DFT results

Ga23N5O27 (P1)
functional: DFT-r2SCAN
electrons per atom (filled shells, Ga 4s): 0.6
band centre from the valence band top (filled shells, Ga 4s): -6.93 eV
electrons per atom (filled shells, Ga 4p): 0.8
band centre from the valence band top (filled shells, Ga 4p): -4.70 eV
electrons per atom (filled shells, O 2p): 4.9
band centre from the valence band top (filled shells, O 2p): -4.04 eV